Computed values

With HSE06 on r2SCAN geometries, we obtain for an H atom (neighbours Ga at 1.56 Å (which has 4 O); nearest O at 2.81 and 2.84 Å) at an O vacancy holding one H (charge -1; as H on metal; the missing O was bonded to 2 Ga and 1 Zn; nearest metals Ga at 1.9 Å, Zn at 2.5 Å, Ga at 2.9 Å, Ga at 3.1 Å and In at 3.6 Å) in amorphous InGaZnO4 (remark: such values missed their lab check, which had only other elements; a learned potential made the glass; metals trap two of the electrons, and in HSE06 such forms are almost never as stable as charge +1; includes a lasting rearrangement of the glass) a NQCC C_Q for ²H of 0.075 MHz and an asymmetry parameter η of the electric field gradient tensor of 0.01.